MN15-L predicts that the Se_P defect in Mg1 Ni1 P1 in P63/mmc, hexagonal (1 in 8) has a density of states within about 0.4 eV of the Fermi energy of 0.439 states/eV per atom.

BEEF-vdW gives Ba5TaN4F2 in Cm a density of states within about 0.4 eV of the Fermi energy of 0.208 states/eV per atom.

r2SCAN predicts that the V_Pd (q = 0) defect in In1 Pd2 Zn1 in Fm-3m, cubic (32-atom cell) has a density of states within about 0.4 eV of the Fermi energy of 0.310 states/eV per atom.

HSE06 gives the Ge_Si defect (10-fold site) in Si3 Ti5 in I4/mcm, tetragonal (1 in 12) a density of states within about 0.4 eV of the Fermi energy of 0.730 states/eV per atom.

HSE06 gives As1 Mg2 P1 Pt5 in P4mm, tetragonal a density of states within about 0.4 eV of the Fermi energy of 0.201 states/eV per atom.

r²SCAN+SOC predicts that Ir6 Ta7 in R-3m, rhombohedral has a density of states within about 0.4 eV of the Fermi energy of 0.753 states/eV per atom.

optB88-vdW predicts that Nb substituting for Ti in TiIrCo4 in F-43m (25% Nb) has a density of states within about 0.4 eV of the Fermi energy of 1.333 states/eV per atom, a spin polarisation near the Fermi level of -48.35 %, a M_tot per cell of 22.03 μ_B and a largest local spin magnetic moment μ_spin of 1.381 μ_B.

HSE12s predicts that the Mn_Ti defect (site 2 of 2) in Ag1 Al3 Ti2 in P3m1, trigonal (1 in 8) (remark: doubtful: the cells may be in different spin or electronic states, so their differences needn't come from the stated change) has a density of states within about 0.4 eV of the Fermi energy of 0.397 states/eV per atom.

r2SCAN predicts that the In_Ni defect in β-NiAl (1 in 16) has a density of states within about 0.4 eV of the Fermi energy of 0.373 states/eV per atom.

WC predicts that O6 Ru1 Sr2 Ta1 in Fm-3m, cubic has a density of states within about 0.4 eV of the Fermi energy of 0.373 states/eV per atom, a spin polarisation near the Fermi level of -35.34 % and a largest local spin magnetic moment μ_spin of 0.642 μ_B.

HSE06 predicts that Ga8 Ge1 Pt6 in R-3, rhombohedral has a density of states within about 0.4 eV of the Fermi energy of 0.174 states/eV per atom.

r2SCAN predicts that Ir substituting for Pt (site 3 of 3) in Th3Pt4 in R-3 (6.25% Ir) has a density of states within about 0.4 eV of the Fermi energy of 0.613 states/eV per atom.

r²SCAN+SOC gives the Sr_Ba defect in Ba1 Ga2 Pt1 in R-3m, rhombohedral (1 in 8) a density of states within about 0.4 eV of the Fermi energy of 0.643 states/eV per atom.

r2SCAN gives the C_B defect in B1 Ni1 in Cmcm, orthorhombic (12.5% C) a density of states within about 0.4 eV of the Fermi energy of 0.326 states/eV per atom.

HSE06 predicts that Ag6SiGeTe8 in Pm has a density of states within about 0.4 eV of the Fermi energy of 0.400 states/eV per atom.

PBEsol gives the Te_Cu defect (site 1 of 2) in famatinite Cu3SbS4 in I-42m, tetragonal (1 in 12) a density of states within about 0.4 eV of the Fermi energy of 0.378 states/eV per atom.

MS1 gives W3Mo3Al2 in Pmm2 a density of states within about 0.4 eV of the Fermi energy of 0.407 states/eV per atom.

PBEsol predicts that Ta3Mo in I4/mmm has a density of states within about 0.4 eV of the Fermi energy of 1.061 states/eV per atom.

r²SCAN+SOC predicts that Mo substituting for Pt in L12 TiPt3 in Pm-3m (1 in 24) (remark: doubtful) has a density of states within about 0.4 eV of the Fermi energy of 0.480 states/eV per atom.

PBEsol predicts that Cr1 Fe2 Mn1 in Immm, orthorhombic has a density of states within about 0.4 eV of the Fermi energy of 1.179 states/eV per atom, a spin polarisation near the Fermi level of 42.82 %, a G_Hill of 95.05 GPa, an aggregate Young's modulus Y (VRH) of 252.8 GPa, a largest local spin magnetic moment μ_spin of 2.162 μ_B and a Poisson's ratio (Hill) of 0.330.

rev-vdW-DF2 gives A15 Ti3Au a density of states within about 0.4 eV of the Fermi energy of 1.139 states/eV per atom.

PBEsol gives the O_S defect (6-fold site) in Nb6 S8 Sn1 in P-3, trigonal (1 in 16) a density of states within about 0.4 eV of the Fermi energy of 0.380 states/eV per atom.

TM gives In substituting for Al (site 2 of 3) in MoAl5 in P6322 (1 in 30) a density of states within about 0.4 eV of the Fermi energy of 0.198 states/eV per atom.

r2SCAN predicts that B2 Mn3 in P4/mbm, tetragonal has a density of states within about 0.4 eV of the Fermi energy of 0.555 states/eV per atom, a spin polarisation near the Fermi level of 48.71 % and a largest local spin magnetic moment μ_spin of 2.165 μ_B.

HSE06 predicts that the H_i (q = 0) defect in Ba1 Bi1 O6 Os1 in P312, trigonal (27-atom cell) has a density of states within about 0.4 eV of the Fermi energy of 0.106 states/eV per atom, a spin polarisation near the Fermi level of 72.67 %, a M_tot per cell of 2 μ_B and a largest local spin magnetic moment μ_spin of 0.426 μ_B.

SOGGA predicts that the Nb_Cr defect in A15 Cr3Si (1 in 24) has a density of states within about 0.4 eV of the Fermi energy of 0.680 states/eV per atom.

BEEF-vdW gives the Sn_Cu defect in gamma-TiCu in P4/nmm, tetragonal (1 in 16) a density of states within about 0.4 eV of the Fermi energy of 0.586 states/eV per atom.

HSE06 predicts that the Sb_Ir defect in A15 Nb3Ir (12.5% Sb) has a density of states within about 0.4 eV of the Fermi energy of 0.550 states/eV per atom.

WC predicts that A15 Mo3Ge has a density of states within about 0.4 eV of the Fermi energy of 0.510 states/eV per atom.

rev-vdW-DF2 gives Ca3 La1 Pd4 in P4/mmm, tetragonal a density of states within about 0.4 eV of the Fermi energy of 0.387 states/eV per atom.

OFR2 gives vanadium incorporated on the Zr sublattice in Fe1 Pd9 Zr2 in P4/mmm, tetragonal (1 in 4) a density of states within about 0.4 eV of the Fermi energy of 0.571 states/eV per atom, a spin polarisation near the Fermi level of -3.73 %, a M_tot per cell of 9.906 μ_B and a largest local spin magnetic moment μ_spin of 3.421 μ_B.

HISS gives S3 Se1 Sn1 Ta1 in P3m1, trigonal a density of states within about 0.4 eV of the Fermi energy of 0.228 states/eV per atom.